| Crystal | Space group | Case | Method | Remark | Isotropic ¹³C hyperfine coupling constant [MHz] | Anisotropic ¹³C HFC A_aniso (A∥ = A_iso + 2A_aniso) [MHz] | N↑ − N↓ in the atom's Voronoi cell [electrons] |
|---|---|---|---|---|---|---|---|
| 4H-SiC | P63mc | Ti_i, 4H polytype, charge +3, spin 1/2, about Cs symmetry, nucleus: C with 4 Si at 1.90 to 2.04 Å and 1 Ti at 2.06 Å, 2.06 Å from the atom with the most spin, mean of 2 alike | PBEsol on HSE06 geometries | a mean over unlike nuclei or directions | -2.82 | 5.09 | 0.062 |